Calculated properties

At the transition-state theory on optB88-vdW//r2SCAN+rVV10 level, bis(cyclopentadienyl)dimethylhafnium adsorbed on a full inhibitor layer of aniline (bound by aniline → C6H6N* + ½ H2; 1.9 per nm²), less one molecule per cell, on bare Ru(0001) surface (supercell area of 1.57 nm²) (remark: not checked against measurements; with estimated vibrations) shows a Arrhenius activation energy of molecular desorption (250 °C) of 1.45 eV, a log10 of the rate constant of molecular desorption in s⁻¹ (150 °C) of 3.0, a log10 of the rate constant of molecular desorption in s⁻¹ (250 °C) of 6.3 and a log10 of the rate constant of molecular desorption in s⁻¹ (350 °C) of 8.6.
According to transition-state theory on optB88-vdW//r2SCAN+rVV10, the reaction Si-H* + GeCl4 → Si-Cl* + GeHCl3 on (110) face of silicon in which every outermost atom carries one hydrogen atom (10 Pa gas pressure, 1.25 nm² cell) (remark: r2SCAN+rVV10 missed its lab check on sticking probabilities) has a Arrhenius activation energy of the reaction from the adsorbed state (250 °C) of 1.62 eV, a log10 of the rate constant of the reaction from the adsorbed state in s⁻¹ (250 °C) of -3.5, a log10 of the reverse rate constant in s⁻¹ (250 °C) of -7.8 and a log10 of the reaction probability per collision (250 °C) of -16.2.
At the rev-vdW-DF2//r2SCAN+rVV10 level, the reaction F* + MoOCl4 → Cl* + MoOFCl3 on a-HfO2 with 6.7 F/nm² (supercell area of 1.19 nm²) (remark: not checked against measurements; one patch of a glass that a learned potential made; the slab has a lower form) shows a reaction energy (from the separated reactants to the adsorbed products) of -1.04 eV, a reaction energy (from the separated reactants to the separated products) of 0.17 eV and a desorption energy of the gaseous product of 1.21 eV.
At the r2SCAN+rVV10 level, the reaction [C2H6N]* + AlMe3 → Me* + [C2H6N]AlMe2 (AlMe3 = trimethylaluminium) at a full inhibitor layer of bis(dimethylamino)dimethylsilane (bound by SiMe2(NMe2)2 → SiC4H12N* + C2H6N*; 1.3 per nm²) on bare W(110) (1.48 nm² cell) (remark: not checked against measurements; from a constrained structure, not a true saddle; the top may be a constrained point on the way into the layer) shows a transition-state energy (relative to the separated reactants) of -0.16 eV.
According to r2SCAN+rVV10, the reaction 4 PC8H18O3* → P2C16H34O5* + PC8H19O3* + PC8H17O3* + H2O* at a full inhibitor layer of octylphosphonic acid (bound by OctPO3H2 → PC8H18O3* + ½ H2; 5.0 per nm²) on clean TiN(100) surface (supercell area of 1.78 nm²) (remark: this method missed its lab check on layers' densities and losses; a higher saddle may lie on the way; other bonds change too; the saddle may be that of another motion) has an activation barrier of 2.08 eV.
According to r2SCAN+rVV10, the reaction MoO2Cl2 → MoO2Cl* + Cl* at a full inhibitor layer of butanethiol (bound by BuSH → C4H9S* + ½ H2; 7.0 per nm²) on bare Rh(111) surface (supercell area of 0.99 nm²) (remark: not checked against measurements; an inhibitor lifts off the surface, over an unknown barrier; an unconfirmed saddle; includes a rearrangement of the surface; r2SCAN+rVV10's magnetism here may be an artefact; the inhibitors move aside, over an unknown barrier) has a transition-state energy (relative to the separated reactants) of 1.21 eV and an activation barrier (from the adsorbed state) of 1.75 eV.
At the transition-state theory on ωB97M-V//r2SCAN+rVV10 level, the reaction [C8H17O3P]H* + HfCl4 → [C8H17O3P]HfCl3* + HCl at a full inhibitor layer of octylphosphonic acid (bound by OctPO3H2 + OH* → PC8H18O3* + H2O; 4.1 per nm²) on amorphous SiO2 with 4.1 OH per nm² (1.45 nm² cell, gas at 10 Pa) (remark: not checked against measurements; a chelated product may be lower; a higher saddle may lie on the way; from a constrained structure, not a true saddle; one patch of a glass that a learned potential made; the separated products may be too high; the slab has a lower form; the top may be a constrained point on the way into the layer; with estimated vibrations) shows a log10 of the net rate per site in s⁻¹, ignoring competing reactions (150 °C) of -0.1, a log10 of the net rate per site in s⁻¹, ignoring competing reactions (250 °C) of -0.2 and a log10 of the net rate per site in s⁻¹, ignoring competing reactions (350 °C) of -0.2.
According to optB88-vdW//r2SCAN+rVV10, the reaction HfCl4 → HfCl3* + Cl* at a full inhibitor layer of butylphosphonic acid (bound by BuPO3H2 → PC4H10O3* + ½ H2; 4.8 per nm²), less one molecule per cell, on bare Pt(111) (1.67 nm² cell) (remark: not checked against measurements; the reference layer relaxed to a lower form) has a reaction energy (from the separated reactants to the adsorbed products) of -2.05 eV.
At the r2SCAN+rVV10 level, bis(ethylbenzene)molybdenum adsorbed on β-Si3N4(0001) with 6.0 OH/nm² and 6.0 NH/nm² (supercell area of 1.50 nm²) (remark: the slab has a lower form) shows a change in the cell's dipole moment on adsorption (positive if its positive end points outward) of 0.64 e Å, a zero-point correction to the adsorption energy of 0.04 eV and a harmonic entropy of adsorption (250 °C, 1 bar) of -197 J/(mol K).
According to transition-state theory on r2SCAN+rVV10, the reaction [C8H17O3P]H* + HfCl4 → [C8H17O3P]HfCl3* + HCl at a full inhibitor layer of octylphosphonic acid (bound by OctPO3H2 → PC8H18O3* + ½ H2; 5.4 per nm²), less one molecule per cell, on bare Cu(111) (1.48 nm² cell, gas at 10 Pa) (remark: not checked against measurements; from a constrained structure, not a true saddle; the reference layer relaxed to a lower form; the separated products may be too high; the top may be a constrained point on the way into the layer; with estimated vibrations) has a log10 of the net rate per site in s⁻¹, ignoring competing reactions (150 °C) of -10.4, a log10 of the net rate per site in s⁻¹, ignoring competing reactions (250 °C) of -8.6 and a log10 of the net rate per site in s⁻¹, ignoring competing reactions (350 °C) of -7.3.
According to rev-vdW-DF2//r2SCAN+rVV10, MoF6 adsorbed on a full inhibitor layer of (dimethylamino)trimethylsilane (bound by SiMe3(NMe2) → SiC5H14N* + ½ H2; 2.0 per nm²), less one molecule per cell, on bare Mo(110) surface (supercell area of 1.54 nm²) (remark: not checked against measurements) has a molecular adsorption energy (negative if bound) of -3.16 eV.
At the transition-state theory on optB88-vdW//r2SCAN+rVV10 level, H2 adsorbed on a full inhibitor layer of pyridine (bound by pyridine → C5H4N* + H*; 3.8 per nm²) on clean C54-TiSi2(001) (10 Pa gas pressure, 1.57 nm² cell) (remark: r2SCAN+rVV10 missed its lab check on layers' densities and losses; may be too slow, as its settled product isn't used; the slab has a lower form) shows a log10 of the equilibrium fractional coverage by the intact molecule, ignoring reactions (250 °C) of -10.2.
According to HSE06-D3(BJ)//r2SCAN+rVV10, the reaction F* + Hf(NEtMe)4 → NEtMe* + HfF(NEtMe)3 (Hf(NEtMe)4 = tetrakis(ethylmethylamido)hafnium) on a-Al2O3 with 7.2 F/nm² (supercell area of 2.22 nm²) (remark: not checked against measurements; one patch of a glass that a learned potential made; the slab has a lower form) has a reaction energy (from the separated reactants to the adsorbed products) of -1.50 eV, a reaction energy (from the separated reactants to the separated products) of -0.32 eV and a desorption energy of the gaseous product of 1.18 eV.
At the transition-state theory on optB88-vdW//r2SCAN+rVV10 level, MoO2Cl2 adsorbed on a full inhibitor layer of butanethiol (bound by BuSH + OH* → C4H9S* + H2O; 5.8 per nm²), less one molecule per cell, on hydroxylated hexagonal La2O3(0001), with 10.0 OH per nm² (1.20 nm² cell) (remark: not checked against measurements; the slab has a lower form; the surface has many forms, and lower ones may exist; with estimated vibrations) shows a log10 of the rate constant of molecular desorption in s⁻¹ (250 °C) of 11.0, a log10 of the rate constant of molecular desorption in s⁻¹ (400 °C) of 12.2 and a log10 of the rate constant of molecular desorption in s⁻¹ (550 °C) of 13.0.
At the rev-vdW-DF2//r2SCAN+rVV10 level, the reaction [C2H5O]* + Ru(tmm)(CO)3 → [C2H5O]Ru(tmm)(CO)2* + CO (Ru(tmm)(CO)3 = tricarbonyl(trimethylenemethane)ruthenium) at a full inhibitor layer of ethanol (bound by EtOH + OH* → C2H5O* + H2O; 5.7 per nm²), less one molecule per cell, on wurtzite CoO(0001) with 5.7 bridging OH per nm² (a model of native cobalt oxide) (supercell area of 1.40 nm²) (remark: not checked against measurements; from a constrained structure, not a true saddle; other bonds change too; this method nearly closes the oxide's gap) shows a transition-state energy (relative to the separated reactants) of 3.03 eV and an activation barrier (from the adsorbed state) of 3.33 eV.
According to optB88-vdW//r2SCAN+rVV10, MoF6 adsorbed on GaN(0001) surface terminated by OH on three quarters of the top Ga and by H2O on the remaining quarter (supercell area of 1.05 nm²) (remark: not checked against measurements; includes a surface proton's move; the polar slab has an unscreened field; the slab has a lower form) has a molecular adsorption energy (negative if bound) of -1.49 eV.
At the transition-state theory on rev-vdW-DF2//r2SCAN+rVV10 (no better than guessing on published processes) level, the initial uptake of bis(acetylacetonato)dicarbonylruthenium with no inhibitor on bare Ru(0001) versus hydroxylated monoclinic ZrO2(-111), with 4.5 bridging OH per nm² (precursor at 10 Pa) (remark: this method missed its lab check on sticking probabilities; first steps on ideal surfaces, not a film's selectivity; this approach missed its lab check on selectivity; uptake on Ru(0001) may be too high; uptake on ZrO2 may be too high) shows a log10 of the uptake rate on Ru(0001) over that on ZrO2 (250 °C) of 6.2.
According to optB88-vdW//r2SCAN+rVV10, the reaction HfCl4 → HfCl3* + Cl* at a full inhibitor layer of butanethiol (bound by BuSH + OH* → C4H9S* + H2O; 5.5 per nm²), less one molecule per cell, on hydroxylated wz-ZnO(0001) slab with a bridging OH surface density of 5.6 nm⁻² (supercell area of 1.44 nm²) (remark: not checked against measurements; the polar slab has an unscreened field; the top may be a constrained point on the way into the layer; the top of the way in, as none of the reaction's own was located) has a transition-state energy (relative to the separated reactants) of 0.45 eV.
At the transition-state theory on r2SCAN+rVV10 level, the reaction Mo(NtBu)2(NMe2)2 → Mo(NtBu)2(NMe2)* + NMe2* (Mo(NtBu)2(NMe2)2 = bis(tert-butylimido)bis(dimethylamido)molybdenum) on bare Co(0001) surface (10 Pa gas pressure, 1.47 nm² cell) (remark: this method missed its lab check on sticking probabilities; crowded by its periodic images; from a constrained structure, not a true saddle; with estimated vibrations) shows a log10 of the net rate per site in s⁻¹, ignoring competing reactions (150 °C) of 4.2, a log10 of the net rate per site in s⁻¹, ignoring competing reactions (250 °C) of 4.1, a log10 of the net rate per site in s⁻¹, ignoring competing reactions (350 °C) of 4.1 and a log10 of the net rate per site in s⁻¹, ignoring competing reactions (450 °C) of 4.0.